Simulation summary

AlIr4 in I4/m by r²SCAN -> crystallographic density Dx 18.75 g/cm³, E_compound − E_competing phases 87 meV atom⁻¹, cohesive energy of the solid 6.75 eV atom⁻¹, DOS at the Fermi level 0.83 per eV per atom
CuK2Se4Ta in Fddd by r²SCAN -> r2SCAN high-frequency relative permittivity 4.53
BaO5Sr4 in R-3m by HSE06 -> calculated bandgap energy 4.21 eV
AuAlSe2 in P42/m by r²SCAN+rVV10 -> magnetization M 0.00 μB per atom
BO3Tl in R-3c, (10-14) surface by r²SCAN+rVV10 -> EA (semi-local DFT) 5.95 eV, semilocal IP 7.18 eV
Ga3Os in P42/mnm by HSE06 -> calculated lowest direct bandgap 1.48 eV, bandgap calculated with spin–orbit coupling (SOC) 1.14 eV
HfNTi3 in Pmn21, (001) surface by RPBE -> CO adsorption energy using the revised PBE functional of Hammer, Hansen and Nørskov -3.03 eV
LiNb5Ru6 in Immm by r²SCAN -> volume per atom 15.2 Å³/atom
LiO2Sm in P21/c by r²SCAN -> crystallographic density Dx 6.66 g/cm³, E_compound − E_competing phases -10 meV atom⁻¹ [expt.: density = 6.64 g/cm³ (δ, powder, from unit cell)]
AuCu3-type LuPd3, (221) surface by r²SCAN -> vacuum work function 4.07 eV
HfNiSi2 in P4/nmm by r²SCAN -> crystallographic density Dx 8.25 g/cm³, E_compound − E_competing phases 89 meV atom⁻¹, cohesive energy of the solid 5.71 eV atom⁻¹, DOS at the Fermi level 0.52 per eV per atom
Fe31Pd32Ti in I4/mmm by r²SCAN -> maximum on-site magnetic moment 3.29 μ_B, saturation magnetic polarisation Js 1.42 T, modulus of the electron spin polarization P(EF) 59 %, energy change from FM to the most stable non-FM ordering 20 meV per magnetic atom
BeO3Zn2 in Cmc21 by HSE06 -> calculated bandgap energy 3.97 eV
BaBi3Fe3TiO12 in P1 by r²SCAN (remark: the magnetic order is undecided) -> magnetization M 0.25 μB per atom
Ag2PdY in I4/mmm, (110) surface by r²SCAN -> vacuum work function 4.00 eV
Ba7Mo4N16Sr5 in P21, phosphorus substitutional on molybdenum by r²SCAN, against HSE06's band edges -> donor level below the CBM 2.28 eV, acceptor ionization energy ΔEA from the valence band edge 1.29 eV, ionization energy of the deepest defect level, measured from the nearer band edge 1.29 eV
Au2PtSn4 in C2/m, (40-1) surface by RPBE -> vacuum work function 4.16 eV
CHfNb in Pmn21, (021) surface by r²SCAN -> surface energy 2.41 J m⁻²
Al4NiZn in I41/amd, (114) surface, ISPIN = 1 by r²SCAN -> surface energy 1.41 J m⁻²
Ag3CaIn2 in P6/mmm by r²SCAN -> magnetization M 0.00 μB per atom
Bi3Mg2Sr2 in C2/m by r²SCAN+rVV10 -> bulk modulus K 36 GPa
Co2Ge2Np in I4/mmm by r²SCAN -> enthalpy of formation -0.45 eV atom⁻¹
CaHfN2 in R-3m by r²SCAN, harmonic -> minimum optical phonon frequency at q = 0 (r2SCAN, imaginary given as negative) 129 cm⁻¹, r2SCAN frequency of the highest-lying Γ phonon before the LO-TO correction 633 cm⁻¹, lowest r2SCAN phonon frequency at zone-boundary points q = G/2 (negative if imaginary) 63 cm⁻¹, softest unstable phonon frequency calculated with the r2SCAN functional (negative, or 0 if there is none) 0 cm⁻¹, highest phonon frequency calculated with r2SCAN 650 cm⁻¹, first moment of the normalized r2SCAN phonon density of states 333 cm⁻¹
Ca7RhSc16Se32 in P-1 by HSEsol -> crystallographic density Dx 4.44 g/cm³, E_compound − E_competing phases 42 meV atom⁻¹